Simulation summary

1. AuTlI2 (C2/m, No. 12), +1% uniaxial strain along [001], other dimensions held: PBEsol lowest ω_opt(Γ) (< 0 if imaginary) 27.98 1/cm, one-third of the trace of the high-frequency dielectric tensor 6.376, directionally averaged long-wavelength refractive index 2.525
2. TaB2F8 (C2/m, No. 12), on the lattice of VB2F8: r²SCAN+D3(BJ) lowest ω_opt(Γ) (< 0 if imaginary) 75.50 1/cm
3. SnAgMg (F-43m, No. 216): PBEsol lowest ω_opt(Γ) (< 0 if imaginary) 140.5 1/cm, EPC constant λ 0.301, electron mean free path (EMFP) at 300 K 16.90 nm
4. Cd2SnSiP4 (I-42m), on the lattice of Cd2SnSiAs4: r2SCAN lowest ω_opt(Γ) (< 0 if imaginary) 65.31 1/cm
5. Cu3Hg2 (C2/m, No. 12): HSE06 lowest ω_opt(Γ) (< 0 if imaginary) 54.18 1/cm
6. Zn3HgMg2Te6 (P3m1, No. 156): r2SCAN lowest ω_opt(Γ) (< 0 if imaginary) 18.62 1/cm
7. MoSrF6 (P312, No. 149), -0.8% biaxial strain in the (11-20) plane: r2SCAN lowest ω_opt(Γ) (< 0 if imaginary) -119.3 1/cm
8. PtPbF6 (R-3), on the lattice of NiPbF6: r2SCAN lowest ω_opt(Γ) (< 0 if imaginary) 79.83 1/cm